Computed values

r2SCAN+U and HSE06 predicts that BaNi4O8 [R-3m] has a maximum polar LO phonon wavenumber of 670 1/cm.
r2SCAN predicts that SrAl2Sb2O7 [R32] has an energy above the convex hull of 25 meV/atom, an E_coh per atom of 5.36 eV per atom, a calculated density of 4.26 g/cc and a DFT+SOC formation energy of -2.526 eV per atom.